DFT results

[r2SCAN+rVV10 and r2SCAN] Cd4Te3S (No. 25): h⁺ polaron binding energy = 20 meV, hole polaron effective mass = 0.52 m_e
[r2SCAN+U] K4Cu3PdF12 (No. 131): net spin moment = 0.00 μB per atom
[DFT-r2SCAN] Hf2Pd2Au (No. 63): principal component of the electric field gradient at the gold site = -13.1 ×10²¹ V/m², electric field gradient asymmetry η at the gold nucleus = 0.07, magnitude of CQ(Au) = 174 MHz, highest pure quadrupole resonance frequency of gold = 86.9 MHz
[DFT-r2SCAN] Ti2AuSn (No. 123), 197Au Mössbauer spectroscopy: quadrupole splitting (QS) at the Au site = -3.04 mm/s, principal component of the electric field gradient at the gold site = -28.7 ×10²¹ V/m², electric field gradient asymmetry η at the gold nucleus = 0.00
[DFT-r2SCAN] BaSi2O2N2 (No. 36) (remark: signs depend on the cell's orientation): d33 (SHG) = -0.69 pm/V
[r2SCAN with spin–orbit coupling] Fe3Ni2Pd3 (Pmmm): orbital moment per Ni atom (M ∥ c) = 0.055 μB
[r2SCAN+rVV10] BaAu2SnSe4 (No. 23): Ba a-axis RMS displacement at 298 K = 0.170 Å, root mean square displacement (RMSD) of Ba along the crystallographic b axis at 298 K = 0.161 Å, rms thermal displacement of Ba atoms parallel to c at 298 K = 0.125 Å, Au a-axis RMS displacement at 298 K = 0.134 Å, root mean square displacement (RMSD) of Au along the crystallographic b axis at 298 K = 0.160 Å, rms thermal displacement of Au atoms parallel to c at 298 K = 0.143 Å
[DFT-r2SCAN] La3Pt2Cu2Si4 (Immm): principal component of the electric field gradient at the platinum site = -7.44 ×10²¹ V/m², electric field gradient asymmetry η at the platinum nucleus = 0.02